formula & case & method & remark & result \\
\hline
gas-phase reaction Y(NHtBu)3 → Y(NHtBu)2 + NHtBu & - & a collision-limit estimate on r2SCAN-D4//PBE0-D3(BJ) & not checked against measurements & log10 of an upper bound on the high-pressure rate constant in s⁻¹ at 200 °C -18.7; log10 of an upper bound on the high-pressure rate constant in s⁻¹ at 300 °C -11.7; log10 of an upper bound on the high-pressure rate constant in s⁻¹ at 400 °C -6.8 \\
gas-phase reaction RuCp(allyl)(CO) → RuCp(allyl) + CO & - & a collision-limit estimate on ωB97M(2)//PBE0-D3(BJ) & not checked against measurements & log10 of an upper bound on the high-pressure rate constant in s⁻¹ at 200 °C -5.2; log10 of an upper bound on the high-pressure rate constant in s⁻¹ at 300 °C -1.1; log10 of an upper bound on the high-pressure rate constant in s⁻¹ at 400 °C 1.8 \\
gas-phase reaction Ag(hfac)(C2Me2) → Ag(hfac) + butyne & C2Me2: 2-butyne, butyne: 2-butyne, hfac: hexafluoroacetylacetonato & a collision-limit estimate on r2SCAN-D4//PBE0-D3(BJ) & not checked against measurements & log10 of an upper bound on the high-pressure rate constant in s⁻¹ at 200 °C 3.2; log10 of an upper bound on the high-pressure rate constant in s⁻¹ at 300 °C 5.8; log10 of an upper bound on the high-pressure rate constant in s⁻¹ at 400 °C 7.7 \\
gas-phase reaction AsH → As + H & - & a collision-limit estimate on ωB97M(2)//PBE0-D3(BJ) & not checked against measurements & log10 of an upper bound on the high-pressure rate constant in s⁻¹ at 200 °C -15.0; log10 of an upper bound on the high-pressure rate constant in s⁻¹ at 300 °C -9.8; log10 of an upper bound on the high-pressure rate constant in s⁻¹ at 400 °C -6.1 \\
gas-phase reaction Cr(vtms)(CO)5 → Cr(vtms)(CO)4 + CO & vtms: vinyltrimethylsilane & a collision-limit estimate on r2SCAN-D4//PBE0-D3(BJ) & not checked against measurements & log10 of an upper bound on the high-pressure rate constant in s⁻¹ at 200 °C 2.5; log10 of an upper bound on the high-pressure rate constant in s⁻¹ at 300 °C 5.1; log10 of an upper bound on the high-pressure rate constant in s⁻¹ at 400 °C 7.0 \\
the gas-phase reaction [Zn(NHMe)2]2 → 2 Zn(NHMe)2 & - & a collision-limit estimate on r2SCAN-D4//PBE0-D3(BJ) & not checked against measurements & log10 of an upper bound on the high-pressure rate constant in s⁻¹ at 200 °C 3.3; log10 of an upper bound on the high-pressure rate constant in s⁻¹ at 300 °C 6.1; log10 of an upper bound on the high-pressure rate constant in s⁻¹ at 400 °C 8.1 \\
gas-phase reaction CrO2(NMe2)2 → CrO2(NMe2) + NMe2 & - & a collision-limit estimate on r2SCAN-D4//PBE0-D3(BJ) & not checked against measurements & log10 of an upper bound on the high-pressure rate constant in s⁻¹ at 200 °C -7.3; log10 of an upper bound on the high-pressure rate constant in s⁻¹ at 300 °C -2.5; log10 of an upper bound on the high-pressure rate constant in s⁻¹ at 400 °C 0.8 \\
gas-phase reaction SbH2(SiMe3) → SbH2 + SiMe3 & - & a collision-limit estimate on PBE0-D3(BJ) & not checked against measurements & log10 of an upper bound on the high-pressure rate constant in s⁻¹ at 200 °C -9.8; log10 of an upper bound on the high-pressure rate constant in s⁻¹ at 300 °C -5.0; log10 of an upper bound on the high-pressure rate constant in s⁻¹ at 400 °C -1.6 \\
gas-phase reaction WF5(NEtMe) → WF5 + NEtMe & - & a collision-limit estimate on PBE0-D3(BJ) & not checked against measurements & log10 of an upper bound on the high-pressure rate constant in s⁻¹ at 200 °C -11.9; log10 of an upper bound on the high-pressure rate constant in s⁻¹ at 300 °C -6.3; log10 of an upper bound on the high-pressure rate constant in s⁻¹ at 400 °C -2.4 \\
gas-phase reaction Sr(acnac)2 → Sr(acnac) + acnac & acnac: 4-methylamino-3-penten-2-onato & a collision-limit estimate on CCSD(T)//PBE0-D3(BJ) & not checked against measurements & log10 of an upper bound on the high-pressure rate constant in s⁻¹ at 200 °C -28.7; log10 of an upper bound on the high-pressure rate constant in s⁻¹ at 300 °C -20.2; log10 of an upper bound on the high-pressure rate constant in s⁻¹ at 400 °C -14.2 \\
gas-phase reaction B(NHMe)3 → B(NHMe)2 + NHMe & - & a collision-limit estimate on r2SCAN-D4//PBE0-D3(BJ) & not checked against measurements & log10 of an upper bound on the high-pressure rate constant in s⁻¹ at 200 °C -30.2; log10 of an upper bound on the high-pressure rate constant in s⁻¹ at 300 °C -21.5; log10 of an upper bound on the high-pressure rate constant in s⁻¹ at 400 °C -15.4 \\
gas-phase reaction AgCl(vtms) → AgCl + SiMe3(vinyl) & vtms: vinyltrimethylsilane & a collision-limit estimate on ωB97M-V//PBE0-D3(BJ) & not checked against measurements & log10 of an upper bound on the high-pressure rate constant in s⁻¹ at 200 °C 4.8; log10 of an upper bound on the high-pressure rate constant in s⁻¹ at 300 °C 7.1; log10 of an upper bound on the high-pressure rate constant in s⁻¹ at 400 °C 8.8 \\
the gas-phase reaction Ru(EtCp)Me(CO)2 → Ru(EtCp)Me(CO) + CO & - & a collision-limit estimate on r2SCAN-D4//PBE0-D3(BJ) & not checked against measurements & log10 of an upper bound on the high-pressure rate constant in s⁻¹ at 200 °C -6.9; log10 of an upper bound on the high-pressure rate constant in s⁻¹ at 300 °C -2.5; log10 of an upper bound on the high-pressure rate constant in s⁻¹ at 400 °C 0.6 \\
the gas-phase reaction In(NMe2)2 → In(NMe2) + NMe2 & - & a collision-limit estimate on ωB97M(2)//PBE0-D3(BJ) & not checked against measurements; at the collision or kT/h limit & log10 of an upper bound on the high-pressure rate constant in s⁻¹ at 400 °C 13.1 \\
gas-phase reaction WF6 → WF5 + F & - & a collision-limit estimate on PBE0-D3(BJ) & not checked against measurements & log10 of an upper bound on the high-pressure rate constant in s⁻¹ at 200 °C -33.9; log10 of an upper bound on the high-pressure rate constant in s⁻¹ at 300 °C -24.7; log10 of an upper bound on the high-pressure rate constant in s⁻¹ at 400 °C -18.2 \\
the gas-phase reaction GaH3(NH3) → GaH3 + NH3 & - & a collision-limit estimate on ωB97M(2)//PBE0-D3(BJ) & not checked against measurements & log10 of an upper bound on the high-pressure rate constant in s⁻¹ at 200 °C 7.3; log10 of an upper bound on the high-pressure rate constant in s⁻¹ at 300 °C 8.9; log10 of an upper bound on the high-pressure rate constant in s⁻¹ at 400 °C 10.0 \\